Relaxed structures from a DFT study of CH3CHC adsorbed on Si/Ti-terminated Ti5Si3(0001)

They can include metastable forms and reference structures, such as a clean host or a free molecule. Learned potentials proposed many of the starting structures, and made any amorphous part.

A slab (C3H4Si36Ti54, net moment 0.8 μB), relaxed in rev-vdW-DF2 with the first 48 atoms held:
97
Lattice="12.894 0 0 -6.447 11.1665 0 0 0 25" pbc="T T F"
Si 6.447 0.807 6
Si 2.525 1.458 6
Si 10.369 1.458 6
Ti 0 1.858 6
Ti 4.838 2.793 6
Ti 8.056 2.793 6
Si 0 4.529 6
Si 3.922 5.18 6
Si 8.972 5.18 6
Ti 6.447 5.58 6
Ti -1.609 6.515 6
Ti 1.609 6.515 6
Si 6.447 8.251 6
Si -2.525 8.902 6
Si 2.525 8.902 6
Ti 0 9.303 6
Ti -4.838 10.237 6
Ti 4.838 10.237 6
Ti 4.298 0 7.276
Ti 8.596 0 7.276
Ti -2.149 3.722 7.276
Ti 2.149 3.722 7.276
Ti -4.298 7.444 7.276
Ti 4.298 7.444 7.276
Ti 1.609 0.929 8.552
Ti 11.285 0.929 8.552
Ti 6.447 1.864 8.552
Si 3.922 2.264 8.552
Si 8.972 2.264 8.552
Si 0 2.915 8.552
Ti 4.838 4.651 8.552
Ti 8.056 4.651 8.552
Ti 0 5.586 8.552
Si -2.525 5.987 8.552
Si 2.525 5.987 8.552
Si 6.447 6.637 8.552
Ti -1.609 8.373 8.552
Ti 1.609 8.373 8.552
Ti 6.447 9.308 8.552
Si -3.922 9.709 8.552
Si 3.922 9.709 8.552
Si 0 10.36 8.552
Ti 4.298 0 9.829
Ti 8.596 0 9.829
Ti -2.149 3.722 9.829
Ti 2.149 3.722 9.829
Ti -4.298 7.444 9.829
Ti 4.298 7.444 9.829
Ti 4.876 2.817 11.042
Ti 8.024 2.806 11.021
Ti 6.44 5.555 11.021
Si 2.564 1.476 11.132
Si 10.319 1.485 11.138
Ti -0.008 1.831 11.087
Si -0.001 4.508 11.067
Si 3.887 5.2 11.115
Si 8.996 5.194 11.104
Ti -1.582 6.527 11.078
Ti 1.575 6.534 11.08
Si 6.447 8.199 11.141
Si -2.538 8.907 11.062
Si 2.551 8.913 11.075
Ti 0.004 9.261 11.075
Ti -4.863 10.241 11.084
Ti 4.869 10.257 11.09
Si 6.444 0.773 11.152
Ti 2.084 3.745 12.527
Ti -2.091 3.757 12.541
Ti -4.229 7.479 12.539
Ti 4.248 7.452 12.547
Ti -2.159 11.08 12.531
Ti 2.14 11.11 12.544
Ti 1.543 0.886 13.454
Ti 11.298 0.911 13.489
Si 3.837 2.201 13.462
Si 9.03 2.227 13.5
Ti 4.926 4.548 13.465
Ti 8.024 4.625 13.532
Ti 0.012 5.559 13.466
Si 6.459 6.71 13.491
Ti -1.618 8.385 13.461
Ti 1.621 8.365 13.46
Ti 6.442 9.327 13.495
Ti 6.378 1.956 13.58
Si -0.004 2.863 13.735
Si -2.473 6.013 13.693
Si 2.503 5.986 13.688
Si -3.969 9.727 13.744
Si 3.953 9.721 13.717
Si -0.001 10.311 13.674
C 6.66 3.885 14.664
C 5.576 3.26 15.298
H 4.639 3.836 15.537
H 6.327 1.222 15.688
C 5.769 2.06 16.195
H 4.82 1.63 16.539
H 6.412 2.322 17.051

A slab (C3H4Si36Ti54, net moment 2.7 μB), relaxed in rev-vdW-DF2 with the first 48 atoms held:
97
Lattice="12.894 0 0 -6.447 11.1665 0 0 0 25" pbc="T T F"
Si 6.447 0.807 6
Si 2.525 1.458 6
Si 10.369 1.458 6
Ti 0 1.858 6
Ti 4.838 2.793 6
Ti 8.056 2.793 6
Si 0 4.529 6
Si 3.922 5.18 6
Si 8.972 5.18 6
Ti 6.447 5.58 6
Ti -1.609 6.515 6
Ti 1.609 6.515 6
Si 6.447 8.251 6
Si -2.525 8.902 6
Si 2.525 8.902 6
Ti 0 9.303 6
Ti -4.838 10.237 6
Ti 4.838 10.237 6
Ti 4.298 0 7.276
Ti 8.596 0 7.276
Ti -2.149 3.722 7.276
Ti 2.149 3.722 7.276
Ti -4.298 7.444 7.276
Ti 4.298 7.444 7.276
Ti 1.609 0.929 8.552
Ti 11.285 0.929 8.552
Ti 6.447 1.864 8.552
Si 3.922 2.264 8.552
Si 8.972 2.264 8.552
Si 0 2.915 8.552
Ti 4.838 4.651 8.552
Ti 8.056 4.651 8.552
Ti 0 5.586 8.552
Si -2.525 5.987 8.552
Si 2.525 5.987 8.552
Si 6.447 6.637 8.552
Ti -1.609 8.373 8.552
Ti 1.609 8.373 8.552
Ti 6.447 9.308 8.552
Si -3.922 9.709 8.552
Si 3.922 9.709 8.552
Si 0 10.36 8.552
Ti 4.298 0 9.829
Ti 8.596 0 9.829
Ti -2.149 3.722 9.829
Ti 2.149 3.722 9.829
Ti -4.298 7.444 9.829
Ti 4.298 7.444 9.829
Ti -0.018 1.824 11.027
Si 8.969 5.181 11.044
Ti -4.85 10.228 11.012
Si 6.454 0.759 11.11
Si 10.328 1.484 11.074
Ti 4.858 2.803 11.1
Ti 8.015 2.8 11.073
Si -0.004 4.483 11.14
Si 3.888 5.209 11.111
Ti 6.434 5.551 11.07
Ti -1.595 6.526 11.086
Ti 1.574 6.533 11.073
Si 6.455 8.208 11.065
Si -2.56 8.919 11.124
Si 2.552 8.922 11.091
Ti -0.006 9.257 11.081
Ti 4.886 10.262 11.083
Si 2.528 1.46 11.162
Ti 4.316 0.03 12.544
Ti 2.19 3.726 12.544
Ti 10.657 3.797 12.521
Ti 8.631 7.344 12.521
Ti 4.305 7.539 12.553
Ti 2.223 11.134 12.571
Ti 8.049 4.645 13.446
Ti 1.233 0.765 13.54
Ti 11.262 1.097 13.48
Ti 6.412 1.843 13.479
Si -0.021 3.045 13.481
Ti 4.801 4.628 13.478
Ti 0.017 5.684 13.455
Ti -1.58 8.37 13.486
Ti 1.629 8.39 13.477
Ti 6.541 9.184 13.475
Si -3.883 9.674 13.526
Si 6.432 6.554 13.649
Si 3.919 2.261 13.713
Si 8.897 2.292 13.669
Si 2.526 6.024 13.653
Si 0.019 10.338 13.659
Si -2.466 6.02 13.768
Si 4.102 9.83 13.78
C 5.779 10.682 14.569
C -0.386 0.687 15.313
H 1.845 0.594 15.539
H 11.696 1.352 15.698
C 0.893 0.848 16.101
H 1.011 1.864 16.498
H 0.935 0.114 16.923

A slab (C3H4Si36Ti54, net moment 2.7 μB), relaxed in rev-vdW-DF2 with the first 48 atoms held:
97
Lattice="12.894 0 0 -6.447 11.1665 0 0 0 25" pbc="T T F"
Si 6.447 0.807 6
Si 2.525 1.458 6
Si 10.369 1.458 6
Ti 0 1.858 6
Ti 4.838 2.793 6
Ti 8.056 2.793 6
Si 0 4.529 6
Si 3.922 5.18 6
Si 8.972 5.18 6
Ti 6.447 5.58 6
Ti -1.609 6.515 6
Ti 1.609 6.515 6
Si 6.447 8.251 6
Si -2.525 8.902 6
Si 2.525 8.902 6
Ti 0 9.303 6
Ti -4.838 10.237 6
Ti 4.838 10.237 6
Ti 4.298 0 7.276
Ti 8.596 0 7.276
Ti -2.149 3.722 7.276
Ti 2.149 3.722 7.276
Ti -4.298 7.444 7.276
Ti 4.298 7.444 7.276
Ti 1.609 0.929 8.552
Ti 11.285 0.929 8.552
Ti 6.447 1.864 8.552
Si 3.922 2.264 8.552
Si 8.972 2.264 8.552
Si 0 2.915 8.552
Ti 4.838 4.651 8.552
Ti 8.056 4.651 8.552
Ti 0 5.586 8.552
Si -2.525 5.987 8.552
Si 2.525 5.987 8.552
Si 6.447 6.637 8.552
Ti -1.609 8.373 8.552
Ti 1.609 8.373 8.552
Ti 6.447 9.308 8.552
Si -3.922 9.709 8.552
Si 3.922 9.709 8.552
Si 0 10.36 8.552
Ti 4.298 0 9.829
Ti 8.596 0 9.829
Ti -2.149 3.722 9.829
Ti 2.149 3.722 9.829
Ti -4.298 7.444 9.829
Ti 4.298 7.444 9.829
Ti 0.001 1.832 11.021
Ti -4.867 10.258 11.032
Ti 4.883 10.265 11.027
Si 6.446 0.777 11.08
Si 2.549 1.473 11.121
Si 10.341 1.48 11.119
Ti 4.866 2.805 11.084
Ti 8.02 2.807 11.083
Si -0.002 4.481 11.128
Si 3.9 5.189 11.078
Si 8.986 5.186 11.069
Ti 6.445 5.546 11.085
Ti -1.587 6.525 11.087
Ti 1.584 6.532 11.085
Si 6.448 8.219 11.123
Si -2.564 8.921 11.121
Si 2.581 8.931 11.142
Ti 0.006 9.271 11.083
Ti 4.328 0.022 12.538
Ti 8.561 0.037 12.545
Ti 2.199 3.728 12.536
Ti 10.681 3.752 12.537
Ti 4.315 7.378 12.541
Ti 8.605 7.371 12.537
Ti 1.483 0.832 13.482
Ti 6.436 1.84 13.472
Si -0.004 2.969 13.498
Ti 4.822 4.643 13.47
Ti 8.08 4.66 13.475
Ti 0.003 5.601 13.488
Ti -1.583 8.358 13.469
Ti 1.587 8.353 13.481
Ti 6.466 9.37 13.541
Si -3.885 9.669 13.539
Si 3.865 9.663 13.493
Ti 11.315 0.927 13.563
Si 3.939 2.264 13.697
Si 8.934 2.286 13.706
Si -2.476 6.008 13.733
Si 2.491 5.997 13.709
Si 6.453 6.582 13.696
Si 0 10.317 13.705
C 6.318 11.022 14.698
C 12.267 0.532 15.794
H -0.308 1.566 16.014
H 4.617 10.085 16.582
C 5.061 11.035 16.916
H 10.709 0.522 17.3
H 5.735 10.814 17.762

A slab (C3H4Si36Ti54, net moment 0.9 μB), relaxed in rev-vdW-DF2 with the first 48 atoms held:
97
Lattice="12.894 0 0 -6.447 11.1665 0 0 0 25" pbc="T T F"
Si 6.447 0.807 6
Si 2.525 1.458 6
Si 10.369 1.458 6
Ti 0 1.858 6
Ti 4.838 2.793 6
Ti 8.056 2.793 6
Si 0 4.529 6
Si 3.922 5.18 6
Si 8.972 5.18 6
Ti 6.447 5.58 6
Ti -1.609 6.515 6
Ti 1.609 6.515 6
Si 6.447 8.251 6
Si -2.525 8.902 6
Si 2.525 8.902 6
Ti 0 9.303 6
Ti -4.838 10.237 6
Ti 4.838 10.237 6
Ti 4.298 0 7.276
Ti 8.596 0 7.276
Ti -2.149 3.722 7.276
Ti 2.149 3.722 7.276
Ti -4.298 7.444 7.276
Ti 4.298 7.444 7.276
Ti 1.609 0.929 8.552
Ti 11.285 0.929 8.552
Ti 6.447 1.864 8.552
Si 3.922 2.264 8.552
Si 8.972 2.264 8.552
Si 0 2.915 8.552
Ti 4.838 4.651 8.552
Ti 8.056 4.651 8.552
Ti 0 5.586 8.552
Si -2.525 5.987 8.552
Si 2.525 5.987 8.552
Si 6.447 6.637 8.552
Ti -1.609 8.373 8.552
Ti 1.609 8.373 8.552
Ti 6.447 9.308 8.552
Si -3.922 9.709 8.552
Si 3.922 9.709 8.552
Si 0 10.36 8.552
Ti 4.298 0 9.829
Ti 8.596 0 9.829
Ti -2.149 3.722 9.829
Ti 2.149 3.722 9.829
Ti -4.298 7.444 9.829
Ti 4.298 7.444 9.829
Ti 8.042 2.789 11.016
Ti 6.431 5.545 11.029
Si 2.52 8.902 11.042
Si 6.454 0.765 11.059
Si 2.554 1.478 11.088
Si 10.337 1.474 11.119
Ti -0.005 1.812 11.078
Ti 4.894 2.823 11.102
Si 0.002 4.477 11.115
Si 3.881 5.21 11.116
Si 8.98 5.185 11.141
Ti -1.589 6.528 11.099
Ti 1.558 6.523 11.058
Si 6.442 8.204 11.138
Si -2.562 8.932 11.11
Ti -0.015 9.277 11.07
Ti 4.851 10.247 11.09
Ti -4.876 10.255 11.072
Ti -2.152 3.749 12.546
Ti -4.263 7.444 12.539
Ti 4.214 7.525 12.522
Ti 2.187 11.068 12.52
Ti 4.297 0.099 12.555
Ti 2.223 3.677 12.569
Ti 1.592 8.366 13.438
Ti 1.617 0.943 13.47
Ti 11.302 0.93 13.486
Ti 6.533 1.723 13.462
Ti 7.672 4.459 13.452
Ti -0.048 5.561 13.478
Si 6.429 6.752 13.493
Ti -1.655 8.351 13.478
Ti 6.459 9.39 13.461
Si 8.996 2.229 13.559
Si 0.008 2.896 13.648
Ti 4.793 4.835 13.572
Si 2.42 6.02 13.625
Si -3.928 9.745 13.648
Si -0.019 10.271 13.646
Si -2.533 5.986 13.711
Si 4.105 2.388 13.804
Si 3.977 9.744 13.773
C 5.79 3.213 14.578
C 6.075 4.345 15.36
H 4.173 5.472 15.539
H 7.127 4.513 15.696
C 5.042 5.092 16.159
H 5.455 5.981 16.653
H 4.559 4.429 16.895

A slab (C3H4Si36Ti54, net moment 0.2 μB), relaxed in rev-vdW-DF2 with the first 48 atoms held:
97
Lattice="12.894 0 0 -6.447 11.1665 0 0 0 25" pbc="T T F"
Si 6.447 0.807 6
Si 2.525 1.458 6
Si 10.369 1.458 6
Ti 0 1.858 6
Ti 4.838 2.793 6
Ti 8.056 2.793 6
Si 0 4.529 6
Si 3.922 5.18 6
Si 8.972 5.18 6
Ti 6.447 5.58 6
Ti -1.609 6.515 6
Ti 1.609 6.515 6
Si 6.447 8.251 6
Si -2.525 8.902 6
Si 2.525 8.902 6
Ti 0 9.303 6
Ti -4.838 10.237 6
Ti 4.838 10.237 6
Ti 4.298 0 7.276
Ti 8.596 0 7.276
Ti -2.149 3.722 7.276
Ti 2.149 3.722 7.276
Ti -4.298 7.444 7.276
Ti 4.298 7.444 7.276
Ti 1.609 0.929 8.552
Ti 11.285 0.929 8.552
Ti 6.447 1.864 8.552
Si 3.922 2.264 8.552
Si 8.972 2.264 8.552
Si 0 2.915 8.552
Ti 4.838 4.651 8.552
Ti 8.056 4.651 8.552
Ti 0 5.586 8.552
Si -2.525 5.987 8.552
Si 2.525 5.987 8.552
Si 6.447 6.637 8.552
Ti -1.609 8.373 8.552
Ti 1.609 8.373 8.552
Ti 6.447 9.308 8.552
Si -3.922 9.709 8.552
Si 3.922 9.709 8.552
Si 0 10.36 8.552
Ti 4.298 0 9.829
Ti 8.596 0 9.829
Ti -2.149 3.722 9.829
Ti 2.149 3.722 9.829
Ti -4.298 7.444 9.829
Ti 4.298 7.444 9.829
Ti 4.883 2.821 11.026
Ti 8.027 2.814 11.032
Ti 6.448 5.554 11.02
Si 6.448 0.775 11.123
Si 2.581 1.487 11.142
Si 10.33 1.477 11.121
Ti 0.006 1.827 11.083
Si -0.001 4.499 11.08
Si 3.894 5.202 11.119
Si 8.996 5.195 11.121
Ti -1.581 6.527 11.084
Ti 1.573 6.529 11.083
Si 6.445 8.203 11.128
Si -2.547 8.911 11.078
Si 2.539 8.908 11.068
Ti -0.002 9.268 11.085
Ti 4.86 10.247 11.087
Ti -4.863 10.254 11.085
Ti -2.119 3.744 12.538
Ti 2.114 3.76 12.544
Ti -4.248 7.451 12.536
Ti 4.234 7.474 12.537
Ti -2.132 11.1 12.541
Ti 2.158 11.093 12.537
Ti 1.587 0.909 13.481
Ti 11.311 0.914 13.469
Ti 6.467 1.926 13.54
Si 3.865 2.219 13.492
Si 9.009 2.225 13.539
Ti 7.93 4.554 13.482
Ti -0.011 5.561 13.471
Si 6.442 6.691 13.498
Ti -1.626 8.365 13.469
Ti 1.633 8.383 13.474
Ti 6.45 9.323 13.488
Ti 4.868 4.649 13.562
Si 0 2.872 13.705
Si -2.508 5.987 13.697
Si 2.486 6.009 13.706
Si -3.956 9.719 13.71
Si 3.971 9.731 13.734
Si 0.006 10.304 13.696
C 6.317 3.578 14.697
C 5.816 4.255 15.793
H 6.138 5.287 16.015
H 4.614 2.638 16.575
C 5.052 3.59 16.91
H 4.248 4.241 17.286
H 5.72 3.374 17.762
